According to PBE, intermetallic Fe3PtPd2 (P4/mmm, No. 123) has a magnetic moment of 1.64 μB per atom. At the PBE level, hexagonal ZnS shows a unit cell dimension a of 3.845 Å, a lattice constant c of 6.306 Å, a density ρ of 4.008 g/cc, an average nearest-neighbor distance ⟨d_NN⟩ of 2.357 Å and a minimum interatomic distance of 2.357 Å. In experiments on it, a = 3.814, c = 6.257 Å (wurtzite) and the density is 4.09 g/cm³ (wurtzite 2H, X-ray density). According to LDA, a neutral missing oxygen atom (V_{O}) in MgCr2O4 (magnesium chromium oxide) (I41/amd, No. 141) (28-atom cell) has a net spin magnetization integrated over the cell of 0.000 μB and a largest on-site spin moment of 3.058 μB. At the PBEsol level, the (11-20) surface of Ga3AsSb2 (P3m1) (8.5 Å film) shows a computed bandgap energy of 0.68 eV. At the r2SCAN level, beta-FeB(001) surface (4.0 Å film) shows a magnetic moment of 1.07 μB per atom. At the PET-OMat-S (machine-learned potential) level, intermetallic Ta3Nb4W (Pmmm, No. 47) shows a G_Hill of 24.38 GPa, a Young's modulus (Voigt–Reuss–Hill average) of 70.07 GPa, a maximum phonon frequency at Γ (simulation cell) of 202.9 cm-1, a mixing energy relative to Ta3W5 and Ta3Nb5 in the Pmmm structure of 18.12 meV per atom, a ν (Hill average) of 0.437 and a longitudinal sound speed in the polycrystalline material of 4.147 km/s. According to PBE+D3(BJ), NbWS4 (niobium tungsten sulfide) (Cm, No. 8) has a cell volume per atom of 17.8 Å3/atom. According to r2SCAN+rVV10, C2/c FeSiO3 clinopyroxene(001) surface (7.5 Å film) has an EA of 4.63 eV. At the PBE level, TiNbO4 (I-4m2) shows a density of electronic states g(E) within roughly 0.2 eV on either side of the Fermi level of 0.559 states/eV per atom, an electron spin polarization in an energy window around E_F of 61.87 % and a largest on-site spin moment of 0.416 μB. At the optB88-vdW level, the (100) facet of In2GaAs3 (indium gallium arsenide) (I-4m2, No. 119) (4.2 Å film) (remark: doubtful: it includes the strain energy of another functional's geometry) shows a surface energy per unit area of 0.53 J/m². According to MACE-MPA-0 (machine-learned potential), intermetallic PtPd2Hg (C2/m, No. 12) has a cell volume per atom of 16.7 Å3/atom. At the PBE+D3 level, alpha-CuInSe2(110) surface (4.2 Å film) shows an EA of 4.05 eV. Measurements on CuInSe2 (chalcopyrite, I-42d) find an electron affinity of 4.58 eV (300 K). According to PBE, ReSTe(001) surface (F-43m, No. 216) (5.0 Å film) has an electron work function of 4.50 eV. According to r2SCAN, intermetallic RuNiAl2(110) surface (P4/mmm, No. 123) (12.6 Å film) has a density of electronic states g(E) within roughly 0.2 eV on either side of the Fermi level of 0.443 states/eV per atom. According to PBEsol, Hg substituting for In in AgInTe2 (R-3m) (1 in 7) has a substitution energy E_sub of 0.61 eV. At the HSE06 level, Ga substituting for Sn (site 1 of 2) in SnGeSiN4 (Pm) (1 in 4) shows a computed width of the largest electronic gap close to E_F of 2.259 eV and a computed E_LUMO − E_HOMO of 0.000 eV. At the SevenNet-0 (machine-learned potential) level, intermetallic Co2AgCu (Cm, No. 8) (remark: doubtful: it relaxed to a cell whose proportions differ from the given one's by over 8%) shows a G_Hill of 29.71 GPa, a Young's modulus (Voigt–Reuss–Hill average) of 82.91 GPa, a ν (Hill average) of 0.396, a longitudinal sound speed in the polycrystalline material of 4.331 km/s, an aggregate shear-wave velocity V_S of 1.800 km/s and an elastic-constant Debye temperature T_D of 257.2 K. At the LDA level, a (0001) film of Mn3Ir (about 8 Å thick, with Al for the outermost Mn) shows an electron work function of 4.82 eV. According to PBE+D3, the (11-20) facet of SnGe3 (tin germanide) (R3m, No. 160) (6.3 Å film, hydrogen-capped) has a VBM depth below vacuum of 4.69 eV. According to PBEsol+D3(BJ), a nanosheet of CaBiS2F (P4/nmm, No. 129) (1 layer) has a m_e* of 0.10 m₀. At the HSEsol level, the (0001) facet of ScInO3 (scandium indium oxide) (R-3, No. 148) (19.1 Å film) shows a computed bandgap energy of 4.46 eV. At the LDA level, a nanosheet of Sb6STe8 (C2/m, No. 12) (1 layer) shows a m_e* of 0.11 m₀. At the PET-OMat-S (machine-learned potential) level, hcp Tc(10-10) surface (14.1 Å film) shows a surface energy per unit area of 2.55 J/m². According to r2SCAN+rVV10, iron substituting for tungsten (Fe_{W}) in tungstenite (WS2) (P63/mmc, No. 194) (1 in 8) has a substitution energy E_sub of 3.07 eV. According to r2SCAN+D3(BJ), a nanosheet of BiTeI (P63mc, No. 186) (1 layer) has a computed bandgap energy of 1.87 eV. Measurements on bulk BiTeI (P3m1) find an optical gap of 0.46 eV (E parallel to c, possibly direct transition). At the r2SCAN+rVV10 level, mercury substituting for gallium (Hg_{Ga}) (site 2 of 2) in Ga3AlAs4 (gallium aluminum arsenide) (P-4m2, No. 115) (under +1% of biaxial strain in the (001) plane, 1 in 12) (remark: doubtful) shows a net spin magnetization integrated over the cell of 0.185 μB and a largest on-site spin moment of 0.018 μB. According to PBE, MoGeSi(100) surface (I4mm, No. 107) (11.4 Å film) has a density of electronic states g(E) within roughly 0.2 eV on either side of the Fermi level of 0.585 states/eV per atom. At the PBEsol level, Al4As3Sb(010) surface (Cm, No. 8) (6.2 Å film) shows a VBM depth below vacuum of 5.23 eV. According to PBEsol, a neutral Nb-on-W antisite in TiNbW2Al12 (I4/mmm) (32-atom cell) has a density of electronic states g(E) within roughly 0.4 eV on either side of the Fermi level of 0.273 states/eV per atom. According to PBE, arsenic substituting for sulfur (As_{S}) (site 1 of 4) in Ba2SnS4 (barium tin sulfide) (P21/c, No. 14) (1 in 16) has a net spin magnetization integrated over the cell of 1 μB and a largest on-site spin moment of 0.321 μB. According to PBE, MnFeNi2 (I-4m2) has a density of electronic states g(E) within roughly 0.2 eV on either side of the Fermi level of 0.756 states/eV per atom, an average electron speed at the Fermi level of 2.911 10⁵ m/s, an electron spin polarization in an energy window around E_F of -33.52 % and a largest on-site spin moment of 3.254 μB. At the PET-OMAD-S (machine-learned potential) level, intermetallic LaAu(010) surface (Cmcm, No. 63) (11.4 Å film) shows a surface energy per unit area of 0.61 J/m².